formula & symmetry & theory & result \\
\hline
monoclinic Li$_{3}$W(PO$_{4}$)$_{2}$ & C2/m, No. 12 & HSE06 & calculated direct gap E$_{g}$^dir 3.67 eV \\
monoclinic CeCuNpS$_{4}$ & P2$_{1}$/m, No. 11 & r2SCAN & magnitude of m$_{s}$(Ce) with SOC 0.96 μ_B; magnitude of m$_{s}$(Np) with SOC 3.41 μ_B \\
In4SiS4 & Cc & r²SCAN+rVV10 & CBM effective mass 0.87 m_e \\
monoclinic Na$_{2}$LiCrF$_{6}$ & P2$_{1}$/c, No. 14 & r²SCAN+U & energy above hull (E$_{hull}$) 2 meV atom⁻¹; crystal density 3.33 g cm⁻³ \\
MgCoMn3O8 & R-3m & r²SCAN+U & shortest Mn–O bond length 1.90 Å; shortest Co–O bond length 2.08 Å; shortest Mg–O bond length 2.10 Å \\
monoclinic NaTl$_{2}$NpCl$_{6}$ & C2/m, No. 12 & r²SCAN+rVV10 shifted to the HSE06 gap & refractive index for 589 nm light polarised parallel to the b-axis 1.86; refractive index n$_{a}$ at 589 nm 1.87; n(589 nm, E ⊥ ab) 1.91 \\
ScAm2TaO6 & P21/c & r2SCAN & electron effective mass m$_{e}$* along the b direction 0.68 m_e; electron effective mass at 14° from the a axis 0.83 m_e; m$_{e}$* (14° from c*) 1.3 m_e \\
tetragonal Pr$_{2}$PdGa$_{12}$ & P4/nbm, No. 125 & r2SCAN & bulk elastic modulus 78 GPa \\
Mn2PS6 & P-31m & r²SCAN+rVV10 & net spin moment 0.00 μ_B/atom \\
orthorhombic Ba$_{2}$NiZrS$_{5}$ & Cmc2$_{1}$, No. 36 & r²SCAN+rVV10 & E$_{form}$ -1.81 eV atom⁻¹ \\
orthorhombic Mo$_{5}$Mn$_{5}$Si$_{6}$ & Amm2, No. 38 & r2SCAN & C$_{11}$ 384 GPa; C$_{12}$ 76.4 GPa; C$_{13}$ 80.3 GPa; C$_{22}$ 335 GPa; C$_{23}$ 126 GPa; C$_{33}$ 402 GPa \\
tetragonal Cu$_{2}$AuBr$_{4}$ & P$\bar{4}$2m, No. 111 & r²SCAN+rVV10 & D(E$_{F}$) with spin-orbit interaction 0.83 per eV per atom \\
hexagonal Ho$_{3}$Mn$_{3}$Ga$_{2}$Si & P$\bar{6}$2m, No. 189 & r2SCAN & resistivity–mean free path product along the worst axis 130 ×10⁻¹⁶ Ω m² \\
orthorhombic TlLuMnSe$_{3}$ & Cmcm, No. 63 & r²SCAN+rVV10 & energy above hull (E$_{hull}$) 31 meV atom⁻¹; E$_{coh}$ per atom 4.39 eV atom⁻¹; crystal density 7.14 g cm⁻³; E$_{form}$ (SOC) -1.278 eV atom⁻¹ \\
orthorhombic La$_{5}$NiGe$_{2}$ & Pbam, No. 55 & r2SCAN & rigidity modulus 25.5 GPa; E-modulus 66.0 GPa; negative ratio of transverse to axial strain 0.29; crystal density 6.46 g cm⁻³; bulk modulus 51.8 GPa; elastic anisotropy index Aᵁ 0.47 \\
orthorhombic YSc$_{5}$Ir$_{6}$ & Cmmm, No. 65 & r2SCAN & D(E$_{F}$) with spin-orbit interaction 0.25 per eV per atom; E$_{coh}$ (SOC) 6.23 eV atom⁻¹ \\
beta-quartz GeO$_{2}$ & - & r2SCAN & germanium 4s occupation number per atom 0.5; occupied Ge 4s band centre relative to the VBM -7.65 eV; germanium 4p occupation number per atom 1.0; occupied Ge 4p band centre relative to the VBM -3.87 eV; oxygen 2p occupation number per atom 5.1; occupied O 2p band centre relative to the VBM -1.92 eV \\
Mg3FeO4 & P21/m & r²SCAN+U & mean atoms-in-molecules (AIM) basin volume for Mg 4.5 Å^3; mean atoms-in-molecules (AIM) basin volume for Fe 9.2 Å^3; mean atoms-in-molecules (AIM) basin volume for O 13.5 Å^3 \\
trigonal CoPtAsO$_{6}$ & P$\bar{3}$1c, No. 163 & r²SCAN+U & V$_{zz}$(Co) 8.78 ×10²¹ V/m²; asymmetry parameter of the electric field gradient at Co 0.00; magnitude of the Co quadrupole coupling constant 89.2 MHz; Co NQR frequency ν$_{NQR}$ (highest line) 19.1 MHz; V$_{zz}$(As) 3.31 ×10²¹ V/m²; asymmetry parameter of the electric field gradient at As 0.00 \\
monoclinic Ba$_{2}$Pt$_{6}$GeSi & C2/m, No. 12 & r2SCAN & average QTAIM charge of Ba 1.38 e; average QTAIM charge of Pt -0.74 e; average QTAIM charge of Ge 0.44 e; average QTAIM charge of Si 1.27 e \\
orthorhombic SrIrSi$_{2}$ & Cmcm, No. 63 & r2SCAN & reflectivity at 450 nm 41 %; reflectivity at 550 nm 43 %; reflectivity at 633 nm 46 %; reflectivity at 650 nm 48 % \\
LiPbYS3 & C2/m & r2SCAN & atomic volume 22.5 Å³/atom \\
tetragonal ZrTiPdAg & P4mm, No. 99 & r2SCAN & silver 4d occupation number per atom 9.7; centroid of the occupied Ag 4d PDOS (E$_{F}$ = 0) -5.29 eV \\
Ca2Rh2Ga3 & C2/m & r2SCAN & rhodium 4d occupation number per atom 8.6; centroid of the occupied Rh 4d PDOS (E$_{F}$ = 0) -2.43 eV; gallium 4s occupation number per atom 1.3; centroid of the occupied Ga 4s PDOS (E$_{F}$ = 0) -6.54 eV; gallium 4p occupation number per atom 2.3; centroid of the occupied Ga 4p PDOS (E$_{F}$ = 0) -2.89 eV \\